| crystal | space group | functional | electron band mass [m_e] |
|---|---|---|---|
| NaGeSiN3 | Cm, No. 8 | GGA-PBE | 0.37 |